First-principles data

Crystal, Space group, Method, Theoretical energy gap [eV]
monoclinic ZnPbAsSb, "Cc, no. 9", optB88-vdW, 0.00
monoclinic AuNO2F6, "P2/m, no. 10", rVV10, 1.73